eta-carbide W4Co2C: calculated and measured properties

Lattice constant a. Calculations give 11.3 Å with PBE. Measurements give 11.21 Å.